Computed values

Within PET-OMat-S (machine-learned potential), MoWO₆ [P1̄] is found to have a ΘD (elastic) of 352.1 K.
Within PET-OMAD-S+D3(BJ) (machine-learned potential), Cd₄Se₃S [P4̄3m] is found to have a ΘD (elastic) of 174.6 K.
Within GGA-PBEsol, CuAu-ordered AlGaAs₂ [P4̄m2] is found to have a ΘD (elastic) of 351.1 K.
AgTeSe2 [I4/mmm] was studied in PET-OMAD-S (machine-learned potential), where its ΘD (elastic) equals 196.6 K.
Within GFN1-xTB (tight binding), CoPtNi₆Si₈ [Pm] (remark: doubtful: it relaxed to a cell whose proportions differ from the given one's by over 8%) is found to have a ΘD (elastic) of 333.6 K.
ZrTaB2 [R-3m] was studied in GGA-PBE, where its ΘD (elastic) equals 508.6 K.
Within GGA-PBEsol, Ba₄Cl₃F₅ [Pm] is found to have a ΘD (elastic) of 160.6 K.
Within WC, GaB3Sb2P2 [Cmm2] (remark: doubtful: the k-mesh, or the interpolation on it, may be too coarse) is found to have a ΘD (elastic) of 485.4 K.
Hf3ZrMoWN6 [R3] was studied in SevenNet-0 (machine-learned potential), where its ΘD (elastic) equals 428.5 K.
Within SevenNet-l3i5 (machine-learned potential), IrRuO4 [Cmmm] is found to have a ΘD (elastic) of 431.4 K.
GaAlPSb [P222₁] was studied in r²SCAN, where its ΘD (elastic) equals 357.4 K.
Pb₂Si₄C₅Ge [Cm] was studied in PET-OMAD-S (machine-learned potential), where its ΘD (elastic) equals 301.9 K.
Within PET-OMAD-S (machine-learned potential), In4P2AsSb [Cm] is found to have a ΘD (elastic) of 236.8 K.
As measured, Th (Fm-3m) has a Debye temperature of 168 K (calorimetric, low temperature). alpha-Th was studied in r²SCAN (remark: doubtful), where its ΘD (elastic) equals 196.2 K.
In₅AlN₂Sb₄ [Pm] was studied in PET-OMAD-S (machine-learned potential), where its ΘD (elastic) equals 209.3 K.
W₂MoS₈O [Cmmm] was studied in PET-OMAD-S (machine-learned potential), where its ΘD (elastic) equals 353.9 K.
Sc2InGaO6 [P-3m1] was studied in GGA-PBEsol, where its ΘD (elastic) equals 431.9 K.
Within CHGNet 0.3.0 (machine-learned potential), L12 PtAu₃ is found to have a ΘD (elastic) of 99.74 K.
Within rigid-ion Morse (force field), Sr₂ZrTiO₆ [P4/m] is found to have a ΘD (elastic) of 602.5 K.
NbMoCN [P3m1] was studied in GGA-PBE, where its ΘD (elastic) equals 728.7 K.
MnFeCo₆Si₈ [R3] was studied in PET-OMat-S (machine-learned potential), where its ΘD (elastic) equals 627.6 K.
SiGe₃ [P4̄m2] was studied in GFN1-xTB (tight binding), where its ΘD (elastic) equals 337.8 K.
Within WC, zinc-blende SiGe [F-43m] is found to have a ΘD (elastic) of 448.7 K.
LaYCl₆ [P6̄] was studied in GGA-PBE, where its ΘD (elastic) equals 246.8 K.